Relaxed structures from a DFT study of Li on Ga's site in Ga2O3 (C2/m); at a 4-fold site of Ga

They can include metastable forms, forms that only their symmetry keeps from distorting, and reference structures, such as a clean host or a free molecule. Many lattices were held, and may come from another functional. Learned potentials proposed many of the starting structures, and made any amorphous part.

A supercell with the defect (31 Ga, 1 Li and 48 O atoms, net moment 2 μB), relaxed in r2SCAN:
80
Lattice="-7.5171 -1.5199 5.6388 -6.1283 7.5996 -0.0022 -4.7395 -7.5996 -5.6432" pbc="T T T"
O -8.807 -3.043 -5.28
Ga -6.913 -6.079 -4.577
Ga -6.928 -3.028 -4.58
O -5.011 -6.078 -4.275
O -11.148 -1.522 -4.276
Ga -4.018 -4.557 -3.979
Ga -10.149 -3.033 -3.986
Ga -10.147 0 -3.981
O -7.278 -7.607 -3.443
O -7.288 -4.559 -3.424
O -7.323 -1.51 -3.43
O -9.725 -6.08 -2.261
O -9.701 -3.052 -2.214
O -3.568 -1.505 -2.199
O -9.718 -0.019 -2.203
O -9.711 3.061 -2.205
Ga -12.976 -3.051 -1.669
Ga -6.878 -1.497 -1.66
Ga -12.935 0.006 -1.671
Ga -6.817 -4.554 -1.645
Li -6.979 1.526 -1.644
O -11.945 -4.555 -1.403
O -5.855 -3.007 -1.377
O -11.98 -1.536 -1.363
O -11.946 1.526 -1.354
O -5.838 0.016 -1.274
O -5.832 3.029 -1.279
Ga -10.031 -7.601 -1.07
Ga -10.042 -4.569 -1.055
Ga -10.017 1.521 -1.055
Ga -3.948 -3.034 -1.042
Ga -10.081 -1.526 -1.04
Ga -3.872 0.004 -1.024
O -8.167 -4.568 -0.352
O -14.294 -3.04 -0.351
O -8.196 -1.525 -0.36
O -14.293 0.007 -0.403
O -2.002 -0.002 -0.356
O -8.179 4.564 -0.362
O -8.256 1.516 -0.278
O -10.234 -6.074 0.317
O -16.36 -1.531 0.321
O -10.226 -3.047 0.353
O -4.072 -1.514 0.359
O -10.285 -0.04 0.368
O -4.046 1.519 0.354
O -10.268 3.086 0.357
Ga -8.344 -3.038 1.041
Ga -8.383 0.037 1.006
Ga -8.368 2.998 1.002
Ga -8.313 6.063 1.046
Ga -14.488 -1.48 1.072
Ga -14.489 1.485 1.074
O -6.391 -0.01 1.194
O -6.383 3.048 1.196
O -12.542 -4.559 1.368
O -6.441 -3.036 1.377
O -12.582 -1.534 1.445
O -12.58 1.531 1.45
Ga -5.422 -1.533 1.642
Ga -5.419 1.518 1.604
Ga -11.552 -3.04 1.662
Ga -11.595 -0.003 1.683
Ga -11.569 3.048 1.671
O -8.714 -4.56 2.208
O -8.673 -1.499 2.189
O -14.849 0.002 2.173
O -8.68 1.518 2.243
O -8.66 4.53 2.188
O -11.079 3.034 3.443
O -11.081 6.073 3.407
O -11.09 0.003 3.451
Ga -8.197 -1.532 3.961
Ga -8.19 1.513 3.999
Ga -14.382 3.025 3.973
O -7.193 -0.014 4.228
O -13.35 4.535 4.249
Ga -11.388 1.521 4.616
Ga -11.44 4.56 4.597
O -9.522 1.519 5.303

A supercell with the defect (31 Ga, 1 Li and 48 O atoms, net moment 2 μB), relaxed in HSE06:
80
Lattice="-7.5171 -1.5199 5.6388 -6.1283 7.5996 -0.0022 -4.7395 -7.5996 -5.6432" pbc="T T T"
O -8.801 -3.055 -5.271
Ga -6.899 -6.079 -4.568
Ga -6.92 -3.027 -4.579
O -4.997 -6.079 -4.272
O -11.137 -1.525 -4.281
Ga -4.014 -4.557 -3.98
Ga -10.155 -3.04 -3.988
Ga -10.145 -0.003 -3.982
O -7.249 -7.607 -3.443
O -7.261 -4.559 -3.423
O -7.299 -1.511 -3.429
O -9.749 -6.078 -2.272
O -9.721 -3.05 -2.216
O -3.6 -1.501 -2.197
O -9.736 -0.02 -2.202
O -9.731 3.065 -2.203
Ga -12.968 -3.051 -1.665
Ga -6.899 -1.528 -1.661
Ga -12.928 0.004 -1.669
Li -7.023 1.521 -1.671
Ga -6.813 -4.563 -1.643
O -11.947 -4.55 -1.39
O -5.864 -3.015 -1.368
O -11.984 -1.536 -1.363
O -11.948 1.523 -1.351
O -5.853 0.002 -1.274
O -5.849 3.039 -1.274
Ga -10.025 -7.6 -1.08
Ga -10.042 -4.57 -1.058
Ga -10.019 1.521 -1.057
Ga -3.956 -3.032 -1.037
Ga -10.089 -1.525 -1.037
Ga -3.845 0.004 -1.017
O -8.17 -4.566 -0.362
O -14.296 -3.047 -0.362
O -8.203 -1.526 -0.366
O -14.297 0.007 -0.424
O -1.992 0.002 -0.365
O -8.186 4.571 -0.368
O -8.27 1.518 -0.276
O -10.232 -6.066 0.32
O -16.357 -1.543 0.325
O -10.224 -3.044 0.366
O -4.068 -1.506 0.368
O -10.283 -0.044 0.384
O -4.039 1.518 0.361
O -10.266 3.094 0.373
Ga -8.342 -3.037 1.043
Ga -8.381 0.04 1.014
Ga -8.364 2.995 1.011
Ga -14.491 -1.472 1.079
Ga -14.491 1.479 1.078
Ga -8.305 6.06 1.055
O -6.385 -0.009 1.176
O -6.376 3.048 1.177
O -12.535 -4.56 1.372
O -6.437 -3.034 1.373
O -12.58 -1.535 1.435
O -12.577 1.531 1.439
Ga -5.432 -1.527 1.636
Ga -5.43 1.517 1.594
Ga -11.559 -3.038 1.66
Ga -11.608 -0.003 1.68
Ga -11.579 3.048 1.669
O -8.691 -4.559 2.21
O -8.648 -1.498 2.195
O -14.836 0.003 2.156
O -8.635 4.53 2.192
O -8.653 1.519 2.251
O -11.115 3.026 3.445
O -11.107 6.071 3.4
O -11.133 0.003 3.454
Ga -8.179 -1.522 3.963
Ga -8.169 1.517 4.002
Ga -14.4 3.055 3.973
O -7.189 -0.01 4.243
O -13.355 4.539 4.254
Ga -11.361 1.519 4.624
Ga -11.44 4.559 4.596
O -9.51 1.515 5.295

A supercell with the defect (31 Ga, 1 Li and 48 O atoms, net moment 2 μB), relaxed in PBEsol:
80
Lattice="-7.5171 -1.5199 5.6388 -6.1283 7.5996 -0.0022 -4.7395 -7.5996 -5.6432" pbc="T T T"
O -8.816 -3.028 -5.278
Ga -6.931 -6.08 -4.584
Ga -6.94 -3.03 -4.576
O -5.025 -6.076 -4.28
O -11.155 -1.521 -4.274
Ga -4.035 -4.555 -3.981
Ga -10.155 -3.03 -3.983
Ga -10.165 0.003 -3.984
O -7.29 -7.608 -3.443
O -7.303 -4.56 -3.425
O -7.323 -1.509 -3.428
O -9.713 -6.08 -2.247
O -9.696 -3.05 -2.213
O -3.547 -1.514 -2.206
O -9.706 -0.012 -2.211
O -9.698 3.052 -2.214
Ga -6.815 -4.551 -1.651
Ga -12.975 -3.051 -1.674
Ga -6.84 -1.474 -1.657
Ga -12.937 0.005 -1.673
Li -6.923 1.524 -1.611
O -11.956 -4.561 -1.399
O -5.847 -3.014 -1.385
O -11.977 -1.536 -1.368
O -11.947 1.526 -1.359
O -5.821 0.015 -1.297
O -5.817 3.029 -1.301
Ga -10.039 -7.6 -1.068
Ga -10.047 -4.567 -1.057
Ga -10.012 1.52 -1.052
Ga -3.939 -3.035 -1.049
Ga -10.069 -1.525 -1.047
Ga -3.91 0.003 -1.039
O -8.166 -4.57 -0.354
O -14.296 -3.032 -0.353
O -8.184 -1.526 -0.363
O -14.291 0.007 -0.398
O -2.021 -0.003 -0.357
O -8.172 4.559 -0.365
O -8.248 1.515 -0.273
O -10.233 -6.081 0.33
O -16.36 -1.517 0.333
O -10.269 3.081 0.35
O -10.225 -3.051 0.35
O -4.077 -1.523 0.36
O -10.28 -0.043 0.357
O -4.06 1.52 0.358
Ga -8.34 -3.037 1.044
Ga -8.38 0.035 1.008
Ga -8.368 2.999 1.003
Ga -8.32 6.064 1.037
Ga -14.478 -1.496 1.061
Ga -14.478 1.5 1.063
O -6.403 -0.009 1.254
O -6.398 3.047 1.259
O -12.547 -4.555 1.362
O -6.437 -3.037 1.377
O -12.571 -1.53 1.426
O -12.567 1.524 1.429
Ga -5.42 -1.534 1.648
Ga -5.421 1.518 1.618
Ga -11.551 -3.042 1.663
Ga -11.579 -0.005 1.686
Ga -11.567 3.048 1.671
O -8.708 -4.561 2.207
O -8.687 -1.501 2.187
O -14.829 0.002 2.178
O -8.706 1.518 2.243
O -8.675 4.533 2.187
O -11.053 0.002 3.444
O -11.062 3.044 3.438
O -11.075 6.075 3.415
Ga -8.215 -1.533 3.962
Ga -8.212 1.511 3.998
Ga -14.349 3 3.976
O -7.207 -0.013 4.233
O -13.355 4.543 4.25
Ga -11.427 1.521 4.6
Ga -11.447 4.561 4.593
O -9.543 1.525 5.304

A supercell with the defect (31 Ga, 1 Li and 48 O atoms, net moment 2 μB), relaxed in RPBE:
80
Lattice="-7.5171 -1.5199 5.6388 -6.1283 7.5996 -0.0022 -4.7395 -7.5996 -5.6432" pbc="T T T"
O -8.832 -3.034 -5.296
Ga -6.945 -6.08 -4.576
Ga -6.951 -3.032 -4.571
O -5.036 -6.077 -4.265
O -11.166 -1.523 -4.255
Ga -4.035 -4.555 -3.979
Ga -10.151 -3.033 -3.978
Ga -10.164 0.001 -3.981
O -7.344 -7.607 -3.431
O -7.353 -4.559 -3.418
O -7.379 -1.511 -3.426
O -9.661 -6.081 -2.248
O -9.644 -3.05 -2.218
O -3.494 -1.513 -2.213
O -9.653 -0.012 -2.219
O -9.646 3.052 -2.223
Ga -6.819 -4.547 -1.653
Ga -12.984 -3.052 -1.678
Ga -6.849 -1.464 -1.666
Ga -12.942 0.008 -1.671
Li -6.935 1.525 -1.606
O -11.947 -4.562 -1.422
O -5.839 -3.004 -1.404
O -11.971 -1.536 -1.376
O -11.938 1.529 -1.368
O -5.82 0.04 -1.348
O -5.816 3.007 -1.347
Ga -10.03 -7.601 -1.074
Ga -10.037 -4.567 -1.064
Ga -3.929 -3.034 -1.059
Ga -10.059 -1.525 -1.056
Ga -3.903 0.004 -1.052
Ga -9.995 1.52 -1.06
O -8.171 -1.525 -0.352
O -14.277 0.007 -0.369
O -8.161 4.557 -0.352
O -8.154 -4.572 -0.339
O -14.285 -3.031 -0.337
O -2.011 -0.004 -0.341
O -8.223 1.515 -0.275
O -10.243 -6.086 0.323
O -10.236 -3.051 0.335
O -16.37 -1.513 0.325
O -4.093 -1.518 0.342
O -10.288 -0.038 0.342
O -4.075 1.52 0.343
O -10.277 3.076 0.332
Ga -8.381 0.035 1.016
Ga -8.371 2.999 1.011
Ga -8.333 6.066 1.046
Ga -8.346 -3.038 1.051
Ga -14.488 -1.497 1.072
Ga -14.488 1.501 1.075
O -6.411 -0.01 1.274
O -6.407 3.046 1.278
O -12.555 -4.553 1.371
O -6.441 -3.038 1.391
O -12.581 -1.529 1.457
O -12.577 1.524 1.461
Ga -5.419 1.517 1.625
Ga -11.541 -3.042 1.666
Ga -5.415 -1.532 1.656
Ga -11.567 -0.004 1.691
Ga -11.555 3.048 1.674
O -8.76 -4.56 2.211
O -8.736 -1.504 2.192
O -14.867 0.001 2.21
O -8.76 1.518 2.245
O -8.731 4.535 2.192
O -10.993 0.002 3.437
O -11.01 3.044 3.433
O -11.023 6.074 3.413
Ga -8.223 -1.538 3.959
Ga -8.219 1.508 3.992
Ga -14.358 2.992 3.971
O -7.2 -0.017 4.212
O -13.35 4.536 4.239
Ga -11.419 1.519 4.587
Ga -11.439 4.559 4.586
O -9.532 1.525 5.316
